DFT results

Rb2Se5 [C2/m] by WC -> lowest q = 0 optical phonon frequency ν_opt (minus sign if imaginary) 49.14 cm^-1
Pd₄As (101) [P-42₁c, no. 114], 7.6 Å slab by WC -> work function 4.64 eV
BaIrPdO₆ (11-20) [P312, no. 149], 7.8 Å slab by HSE -> total magnetic moment per atom 0.04 μB/atom
CrIr₃ [Pmmn, no. 59], neutral Ir vacancy (V_Ir) (site 2 of 2), 32-atom simulation cell by HSE03 -> density of electronic states g(E) within roughly 0.4 eV on either side of the Fermi level 0.707 states/eV per atom
BaAsP₂ [P-1, no. 2] by mBEEF -> formation enthalpy -0.77 eV per atom
Ca₂AuGa (010) [Amm2, no. 38], 8.2 Å slab by r2SCAN+SOC -> work function 3.04 eV
Rh₄NiIn₅ [P4/mmm, no. 123], Al substitutional on In (Al_In) (site 1 of 3), 1 out of 20 by r²SCAN -> lattice constant a 3.147 Å, length of lattice vector c 16.20 Å, average distance from the impurity site to the 8 nearest atoms 2.678 Å, ΔV_atom/V_atom -0.928 %
UV2O6 [P-31m], (11-20) surface, 9.9 Å film by GGA-PBEsol -> nearest-neighbor distance averaged over all atoms 1.912 Å, geometric slab thickness excluding atomic radii 9.377 Å, min. internuclear distance 1.803 Å